Calculated properties

| Formula | Case | Functional | Remark | Result |
|---|---|---|---|---|
| initially clean Ru(0001) after adsorption of 15.9 Cl atoms per nm² | reaction 1/2 Cl2(g) → Cl(surface), 0.76 nm² surface cell | RPBE//r²SCAN+rVV10 | r2SCAN+rVV10 missed its lab check; a rebuilt layer, which a real surface needn't reach | mean reaction energy between zero coverage and this coverage -0.88 eV; average reaction energy from 11.9 per nm² to this coverage 0.05 eV |
| amorphous Si3N4 with one added Ga atom | charge state q = +1, lowest-energy site per supercell, averaged over supercells | DFT (r2SCAN) | a learned potential made the glass; the guest binds to a flaw of the glass in some cells | Ga Bader charge 1.05 e; net spin moment 0 μ_B |